Ru(C2H5C5H4)2 on clean copper (100) (non-dissociative adsorption, θ = 0.99 nm⁻²) was studied in r²SCAN+rVV10 (remark: partly dissociated, with a bond stretched by over 18%), where its net atoms-in-molecules (Bader) charge on the adsorbate equals -0.42 e and its Δφ upon adsorption equals -1.39 eV.
Within DFT-r2SCAN, an O atom (neighbours Ga at 1.84 Å (which has 4 O), In at 2.02 Å (4 O), In at 2.25 Å (4 O); 3.62 Å from the defect) at an O vacancy holding one H (charge -1; as H on metal; the missing O was bonded to 1 In and 2 Ga; nearest metals Ga at 1.6 Å, In at 1.7 Å, Ga at 2.1 Å, Ga at 3.2 Å and Ga at 3.8 Å) in amorphous In-Ga-O with In:Ga = 1:2 (remark: such values missed their lab check; a learned potential made the glass; metals trap two of the electrons, and in HSE06 such forms are almost never as stable as charge +1) is found to have a C_Q(¹⁷O) of 6.04 MHz and an EFG tensor asymmetry of 0.56.
Within r²SCAN+rVV10, the reaction H(g) + F* → HF(g) (abstraction by a radical) at a surface Si atom at a step's edge on otherwise H-covered 4H-SiC(000-1) with bilayer steps (a neighbouring Si bears H, 2.62 nm² cell) is found to have a Bader charge on the reacting Si atom in the transition state of 2.65 e, a Bader charge on the reacting F atom in the transition state of -0.81 e and a Bader charge on the reacting H atom in the transition state of 0.30 e.
Within DFT-r2SCAN, an O atom (bonded to 1 In and 2 Ga; 3.56 Å from the defect) at interstitial H (charge -1; as H on metal; nearest metals Zn at 1.6 Å, Ga at 1.8 Å, In at 3.1 Å, In at 3.3 Å and In at 3.3 Å) in amorphous In-Ga-Zn-O (In:Ga:Zn = 3:1:1) (remark: not checked against measurements; a learned potential made the glass; usually not the lowest form at this charge; without the cell's charged background, about 0.2 eV higher per unit of positive charge; with the core hole its sign may differ) is found to have an initial-state O 1s core-level binding energy shift relative to the O average in the defect-free film of -0.38 eV and an initial-state ΔBE(O 1s) vs. the same atom without the defect of -0.04 eV.
Within PBEsol ΔSCF on r²SCAN+rVV10 geometries, a C atom (bonded to H, N and C; one of 2 alike) of intact adsorbed pyrrole on TiO2(101) (anatase, clean surface) (coverage = 0.86/nm2) is found to have a binding energy Eb of the carbon 1s level with respect to the vacuum level of the surface without adsorbates (calibrated to one measured line) of 290.39 eV.
gaseous W(C2Me2)(CO)5 (name: (2-butyne)pentacarbonyltungsten) was studied in binary-encounter-Bethe (BEB) theory on Hartree-Fock orbitals with an ωB97M-V threshold (remark: not checked against measurements), where its 50 eV total electron ionisation (EI) cross-section equals 24.7 Å², its 70 eV total electron ionisation (EI) cross-section equals 26.9 Å², its 100 eV total electron ionisation (EI) cross-section equals 26.9 Å², its 200 eV total electron ionisation (EI) cross-section equals 22.3 Å², its 500 eV total electron ionisation (EI) cross-section equals 13.6 Å² and its 1000 eV total electron ionisation (EI) cross-section equals 8.36 Å².
An O atom (bonded to 3 In and 1 Ga; 3.92 Å from the defect) at an O vacancy (charge 0; the missing O was bonded to 3 In and 1 Ga; nearest metals In at 1.8 Å, In at 2.0 Å, Ga at 2.1 Å, In at 2.7 Å and Ga at 3.7 Å) in amorphous In-Ga-O with In:Ga = 3:1 was studied in DFT-r2SCAN (remark: such values missed their lab check; a learned potential made the glass; it may ionize in a larger cell), where its C_Q(¹⁷O) equals -2.14 MHz and its EFG tensor asymmetry equals 0.12.
Within binary-encounter-Bethe (BEB) theory on Hartree-Fock orbitals with an ωB97M-V threshold, gaseous RhH(chd) (name: (1,3-cyclohexadiene)hydridorhodium) (remark: not checked against measurements) is found to have a 8 eV total electron ionisation (EI) cross-section of 0.108 Å².
CH2/Ru(0001) with 2.5 acac nm⁻² preadsorbed (1.59 nm² cell, acac: acetylacetonate) was studied in RPBE//rev-vdW-DF2 (remark: the same calculation in rev-vdW-DF2 missed its lab check on clean surfaces), where its formation energy w.r.t. CH4(g) + H2(g) equals 1.48 eV.
Within transition-state theory on r²SCAN+rVV10, the etch step (*Ge)GeH(OH)2 + H2O(g) → *GeH + GeH(OH)3(g) (H2O breaking the last Ge-Ge back bond) on H-terminated Ge(111) (one H per surface Ge atom) (periodic slab with a lateral area of 1.25 nm²) (remark: this method missed its lab check on barriers) is found to have a log10 of the rate of passage through the TS in s⁻¹ per free site from the gas-phase reactant at 1 Torr and 25 °C of -17.4, a log10 of the rate of passage through the TS in s⁻¹ per free site from the gas-phase reactant at 1 Torr and 250 °C of -8.9, a log10 of the rate of passage through the TS in s⁻¹ per free site from the gas-phase reactant at 1 Torr and 600 °C of -4.3, a log10(k/s⁻¹) for barrier crossing from the adsorbed state at 25 °C of -13.9, a log10(k/s⁻¹) for barrier crossing from the adsorbed state at 250 °C of -2.5 and a log10(k/s⁻¹) for barrier crossing from the adsorbed state at 600 °C of 3.5.
Within r²SCAN ΔSCF on r²SCAN+rVV10 geometries, a C atom (in C4H12NOSi; bonded to N and 3 C) of the adsorbed product of the step O-SiH2(NHtBu)* + OH → O-SiH(NHtBu)(OH)* + H (earlier: SiH2(NHtBu)2 binds at O-H and loses NHtBu as tBuNH2) on α-cristobalite SiO2(101) surface with 4.9 single silanol groups per nm² (coverage = 0.61/nm2) (remark: not checked against measurements; the product may have lower forms) is found to have a core-level C 1s binding-energy shift (relative to C bonded to N and 3 C in gaseous SiH2(NHtBu)2) of 0.21 eV, an initial-state part of the C 1s shift (relative to C bonded to N and 3 C in gaseous SiH2(NHtBu)2) of 0.72 eV and a final-state (screening) part of the C 1s shift (relative to C bonded to N and 3 C in gaseous SiH2(NHtBu)2) of -0.51 eV.
A gain peak (mostly the O-H stretch of hydrogen-bonded OH bonded to two Al and Ru) in the infrared difference spectrum (after less before, reacting groups only, field normal to the surface, 20 cm-1 line width) of the step Ru(chd)(CO)3 → Ru(chd)(CO)2* + CO (chd = 1,3-cyclohexadiene) on hydroxylated α-Al2O3(0001), with 15.3 bridging OH per nm² (1.4 nm² cell) was studied in r²SCAN+rVV10 (remark: such values missed their lab check in r2SCAN+rVV10; the product may have lower forms), where its vibrational frequency in the harmonic approximation equals 3468 cm^-1.